Calculated properties

orthorhombic BaSnS₃ (Pnma), tin-on-sulfur antisite, on the 4c site with fractional coordinates (0.47, 0.25, 0.1)
functional: r2SCAN+rVV10 with HSE06 band edges
unpaired electrons (charge +4): 0.00
unpaired electrons (charge +2): 0.00
unpaired electrons (charge +1): 1
unpaired electrons (charge 0): 0.00
unpaired electrons (charge -1): 1
unpaired electrons (charge -2): 0.00

orthorhombic AsPO₅ (P2₁2₁2₁), (001)-oriented surface, terminated by 2 O, with As beneath
functional: r2SCAN
computed gap at face: 2.51 eV

monoclinic Ba₂GeO₄ (P2₁/c), (010)-oriented surface, terminated by half a layer of Ba₂O₂, with Ba, 2 O, GeO, GeO, 2 O, Ba and Ba₂O₂ beneath, from the bulk band edges
functional: r2SCAN
electron affinity: -0.31 eV

ilmenite-type MnSnO3 (R-3), (10-14) surface, ending in O over 2 O, from the bulk band edges
functional: HSE06
ionization potential: 6.89 eV

SrSbS2F (P-1), F vacancy, site 2i at 0.0 0.25 1.0, in the growth that favours it most
functional: r2SCAN+rVV10 with HSE06 band edges
formation energy with Fermi level at valence band top (charge +1): -0.89 eV
formation energy with Fermi level at valence band top (charge 0): 1.13 eV

YWB4 (Pbam), neutral B vacancy, site 4h at 0.11 0.55 0.5, B-rich
functional: r2SCAN
unrelaxed formation energy: 3.83 eV

monoclinic Na₃SiSe₄ (P2₁/c), phosphorus atom occupying a selenium lattice site, crystallographic site 4e, x/a = 0.48, y/b = 0.15, z/c = 0.22
functional: r2SCAN+rVV10 with HSE06 band edges
transition level above valence band (+1/0): 0.48 eV
transition level below conduction band (+1/0): 2.26 eV
transition level above valence band (0/-1): 1.52 eV
transition level below conduction band (0/-1): 1.22 eV

hexagonal SrGa₂ (P6/mmm), (101̄0)-oriented surface, terminated by half a layer of Sr, with Ga beneath
functional: r2SCAN
work function: 2.63 eV

tetragonal Sr₂Au₃InGe₄ (P4̄m2), (112)-oriented surface, Au-terminated, with Ge beneath
functional: r2SCAN
surface energy: 0.65 J/m²

triclinic Hf₇ZrO₁₆ (P1̄), hafnium interstitial
functional: HSE06
remark: further charges may be stable
transition level above valence band (+1/0): 4.68 eV
transition level below conduction band (+1/0): 0.90 eV

CaFe2O4-type BaLa₂O₄, (100)-oriented surface, terminated by half a layer of Ba, with O beneath, from the bulk band edges
functional: r2SCAN
ionization potential: 3.62 eV

chalcopyrite GaAlN₂, silicon atom occupying an aluminum lattice site, growth conditions giving the lowest defect formation energy
functional: r2SCAN with HSE06 band edges
formation energy with Fermi level in mid gap: -0.53 eV